DFT-HSE06 run on Ag8ScZr (space group P4/m, No. 83) finished: formation energy = -0.11 eV/atom
r²SCAN+D4 run on RbSbO2 (space group C2/c, No. 15) finished: lowest optical phonon at the zone centre (negative if imaginary) = 60.71 cm⁻¹, mean electronic relative permittivity = 3.446, long-wavelength refractive index (mean over directions) = 1.857
PET-OMat-S (machine-learned potential) run on Ti2WC2Si (space group P63/mmc, No. 194) finished: bulk modulus = 207 GPa
DFT-PBEsol run on Pt5Ge (space group C2/m, No. 12) finished: density = 19.24 g/cm³, mean distance to the nearest neighbour = 2.572 Å, lattice constant a = 8.753 Å, lattice constant b = 4.099 Å, lattice constant c = 5.515 Å, β of the conventional cell = 113.9 °